First-principles data

PET-OMat-S (machine-learned potential) run on Be₃MnAu₃Hg (R3, #146), +3% biaxial strain in the (0001) plane, other dimensions held finished: strain energy = 17.64 meV/atom, avg. in-plane stress (+ = tension) = 5.838 GPa
DFT (r2SCAN) run on 10H-SiC (P3m1), +2% uniaxial strain along [1-100], other dimensions held finished: average nearest-neighbor distance = 1.893 Å, shortest Si–X distance (X in the first shell) = 1.891 Å, longest Si–neighbour distance in the first coordination sphere = 1.910 Å
hybrid DFT (HSE06) run on ScAlN₂ (Pna2₁, #33) finished: computed band-gap energy = 3.80 eV
DFT-PBEsol run on Pd2Na (P63/mmc) finished: computed band-gap energy = 0.00 eV